r2SCAN run on cubic SmScHgTl [No. 216] finished: magnetic moment at the samarium sites with 4f moments omitted = 0.15 μB, magnetic moment at the scandium sites with 4f moments omitted = 0.41 μB, magnetic moment at the mercury sites with 4f moments omitted = 0.04 μB
r2SCAN run on orthorhombic Sm3DyHo4 [No. 31] finished: magnetic moment at the dysprosium sites with 4f moments omitted = 0.34 μB